DFT results

* LaNiGe (P4/nmm), (100) surface, 4.2 Å film: GGA-PBEsol work function 2.95 eV
* LaPd₄Ge₂(001) surface (P4₂/mnm), 7.9 Å film: HSE work function 3.88 eV
* florenskyite (TiFeP), (001) slab, 13.4 Å film: optB88-vdW work function 3.55 eV
* VRuCoGa (F-43m), (110) surface, 8.2 Å film: LDA work function 4.93 eV
* Ba₂Pd₆GaAl(112̄0) surface (R3̄), 13.3 Å film: HISS work function 3.54 eV
* CsPtF₆, (112̄0)-oriented film, about 8 Å thick (on the ordered crystal's own axes), with Br for the outermost F: HISS+SOC work function 6.97 eV
* ScPdGa, (001)-oriented film, about 8 Å thick, with Si for the outermost Ga: optPBE-vdW work function 4.57 eV
* PdBiAs(001) surface (P2₁3), 6.3 Å film: r²SCAN work function 4.40 eV